Calculations on VO(OH)$_2$–OVO(OH)$_2$ + H$_3$O⁺(aq) (V–O acid hydrolysis, V$_2$O$_5$ cluster model) (hydrolytic pathway, 1 M etchant, 3 added explicit waters) with LC-ωPBE-D3(BJ)/SMD//B3LYP-D4 (remark: this method missed its lab check; the metal has fewer neighbors than in many solids, so may react far more easily than its film; the metal may hold too few waters; ωB97M-V's barriers on metals are below measured ones; forms with a further bridge, which can be much lower, were left out) yield a lg(k/s⁻¹) per bond from Eyring theory at 25 °C and c(etchant) = 1 mol/L of 1.1.
Calculations on the aqueous oxidation of the Si-Si bond of Si(OH)3-SiH2CH3 (a cluster model of carbon-doped silicon) by HO2⁻ (1 M etchant, +3 explicit H2O, multi-step oxidation) with r²SCAN-D4/SMD//B3LYP-D4 (remark: this method missed its lab check; the change with temperature is unreliable) yield a lg(k/s⁻¹) per bond from Eyring theory at 80 °C and c(etchant) = 1 mol/L of 6.7.
Calculations on the HCl-assisted H$_2$O$_2$ oxidation of the Si-Si bond of the Si model cluster SiH$_2$(SiH$_3$)-SiH$_3$ in aqueous solution (one-step oxidation mechanism, with 3 additional explicit waters, etchant as a preformed complex at 1 M) with LC-ωPBE-D3(BJ)/SMD//B3LYP-D4 (remark: this method missed its lab check) yield a base-10 logarithm of the per-bond Eyring rate in s⁻¹ at 25 °C and a pre-associated etchant concentration of 1 mol L⁻¹ of -13.5.
With ωB97M-V/C-PCM//B3LYP-D4, we obtain for the cleavage of the Si–Ge bond by aqueous F⁻ in the Si(SiH$_3$)$_2$(OH)-GeH$_3$ cluster model of SiGe (explicit solvation by 3 further H2O, 1 mol dm⁻³ etchant, by an associative mechanism) (remark: this method missed its lab check; the change with temperature is unreliable; a lower path may exist; ωB97M-V's barriers for Ge and SiGe are far above those from measured etch rates) a lg(k/s⁻¹) per bond from Eyring theory at 80 °C and c(etchant) = 1 mol/L of 5.6.